r2SCAN+rVV10, quasi-harmonic to first order run on MgZn2Te3 [Cc, #9] finished: mean α_L (r²SCAN, 300–1000 K) = 7.4 ppm/K, α_V B_T (300 K, r²SCAN) = 0.97 MPa/K, r2SCAN-calculated mean Grüneisen constant at 300 K = 0.73, r2SCAN-calculated average linear thermal expansivity at T = 300 K = 7.0 ppm/K